Calculated properties

When the reaction N2H4* → 2 NH2* on Ru(0001) precovered with 9.8 NH per nm² (1.02 nm² cell) is calculated with RPBE//rev-vdW-DF2 (remark: the barrier may be too high, as the path starts above the reactants' lowest state; the layer rearranges into a higher form than its reference, and a lower one may exist), the transition-state destabilization relative to the clean surface, both energies referenced to the gas (positive = less stable) is 1.51 eV. We ran r2SCAN+rVV10//rev-vdW-DF2 on the reaction MoO2(acac)2* → MoO2(CH3C(O)CC(CH3)O)(acac)* + H* on Mo(110) precovered with 11.4 Si per nm² (1.75 nm² cell, acac: acetylacetonate) (remark: the same calculation in rev-vdW-DF2 missed its lab check on clean surfaces' barriers; the barrier may be too high, as the path starts above the reactants' lowest state; it binds differently on the clean surface) and found that its transition-state destabilization relative to the clean surface, both energies referenced to the gas (positive = less stable) is 3.92 eV.